Simulation summary

* GaMn<sub>4</sub>Se<sub>8</sub> [F-43m, #216]: r2SCAN bulk elastic modulus 51 GPa
* lanthanum monogermanide (LaGe) [Cmcm, #63]: r2SCAN bulk elastic modulus 67 GPa